First-principles data

Within GGA-PBEsol, trigonal Ba3ZrHf2O9 (space group No. 164) is found to have a volume of 14 Å3/atom.

Within LDA, SnSiGe2O8 (space group P2/m) (+3.38% shear strain between [001] and [010]) is found to have a calculated lowest direct band-gap energy E_dir of 2.052 eV.

Within r²SCAN, tetragonal Ga2AlPAs2 (space group No. 119) is found to have a calculated lowest direct band-gap energy E_dir of 1.810 eV.

rhombohedral NbMoS4 (space group No. 160) was studied in GFN1-xTB (tight binding), where its elastic tensor component C33 equals 91.52 GPa and its elastic tensor component C44 equals 4.29 GPa.

trigonal ordered Cd0.5Hg0.5S (space group No. 156) (ε_[0001] = +2%, uniaxial) was studied in GGA-PBEsol, where its length of lattice vector a equals 4.124 Å, its unit-cell edge length c equals 6.885 Å, its mass density equals 6.176 g/cm^3, its average nearest-neighbor distance ⟨d_NN⟩ equals 2.541 Å, its shortest Hg–neighbor distance in the first coordination shell equals 2.551 Å and its maximum first-shell Hg–neighbour separation r_max equals 2.558 Å.

orthorhombic Fe5Co3 (space group No. 65) (biaxially strained by -1.5% in the (001) plane) was studied in MEAM (force field), where its volume equals 11 Å3/atom.

Within r²SCAN, hexagonal LaThRu6B4 (space group No. 191) (biaxially strained by -3% in the (10-10) plane) is found to have a unit-cell edge length c of 5.926 Å, a mass density of 10.81 g/cm^3, an average nearest-neighbor distance ⟨d_NN⟩ of 2.307 Å, a shortest Ru–neighbor distance in the first coordination shell of 2.173 Å, a maximum first-shell Ru–neighbour separation r_max of 2.189 Å and a lattice strain perpendicular to the (10-10) planes of 2.667 %.

HfW2VSi4 (space group Pm) was studied in r²SCAN, where its average of the 7 shortest interatomic distances from the V site equals 2.592 Å.